Calculated properties

InAl8 (I4/mmm, #139), neutral In antisite on the Al site (InAl) (next to 10 Al and 2 In), 27-atom simulation cell; PBEsol (remark: doubtful); electronic density of states near the Fermi level (within about 0.4 eV) 0.440 states/eV per atom
PdNb2Se3S3 (Cm, #8); HSE06+D3(BJ); electronic density of states near the Fermi level (within about 0.4 eV) 0.127 states/eV per atom
ZrNbB2 (C2, #5); MS-PBEl; electronic density of states near the Fermi level (within about 0.4 eV) 0.399 states/eV per atom
trisilver arsenate (P-43n, #218), Zn substituting for Ag (ZnAg), 1 of 12 replaced; HSE06; electronic density of states near the Fermi level (within about 0.4 eV) 0.049 states/eV per atom
Mg3Gd (Fm-3m); MS0 (remark: not the ground state); electronic density of states near the Fermi level (within about 0.4 eV) 0.464 states/eV per atom; spin polarization near EF 5.72 %; largest local spin magnetic moment μ_spin 7.053 μB
TaRhCu4 (F-43m, #216), Ir substituting for Rh (IrRh), 1 of 4 replaced; r2SCAN-L; electronic density of states near the Fermi level (within about 0.4 eV) 0.394 states/eV per atom
Zr2Ti2GeSi (P4mm); SOGGA; electronic density of states near the Fermi level (within about 0.4 eV) 0.813 states/eV per atom
Y3Cu4Si2Ge2 (Cm, #8); r2SCAN; electronic density of states near the Fermi level (within about 0.4 eV) 0.219 states/eV per atom; mixing energy relative to Y3Cu4Si4 and Y3Cu4Ge4 in the Immm structure 0.639 meV per atom
TaMo2Se3S3 (Cm); OFR2; electronic density of states near the Fermi level (within about 0.4 eV) 0.333 states/eV per atom
Mo3WReS9Te (Cm, #8); r2SCAN; electronic density of states near the Fermi level (within about 0.4 eV) 0.377 states/eV per atom; spin polarization near EF 10.37 %; largest local spin magnetic moment μ_spin 0.438 μB
Mg3Au4Sn (Im-3m), Ga substituting for Sn, 1 in 4; vdW-DF; electronic density of states near the Fermi level (within about 0.4 eV) 0.288 states/eV per atom
epsilon-Ti2N (P42/mnm), Ta substituting for Ti, 1 in 16; rev-vdW-DF2; electronic density of states near the Fermi level (within about 0.4 eV) 0.504 states/eV per atom
SrYPb6 (Fm-3m, #225), Ga substituting for Pb (GaPb), 1 of 24 replaced; MS1; electronic density of states near the Fermi level (within about 0.4 eV) 0.416 states/eV per atom
NbMo2CrN2 (P4mm); PBEsol; electronic density of states near the Fermi level (within about 0.4 eV) 0.518 states/eV per atom; spin polarization near EF 18.72 %; largest local spin magnetic moment μ_spin 1.950 μB
FeSi (Pm-3m), V substituting for Si, 1 in 16; PBEsol (remark: doubtful: the average over energy may be far from the value at the Fermi level itself, and can even change the other way); electronic density of states near the Fermi level (within about 0.4 eV) 0.687 states/eV per atom
IrCu2Al4 (Cmmm, #65); HSE06; electronic density of states near the Fermi level (within about 0.4 eV) 0.177 states/eV per atom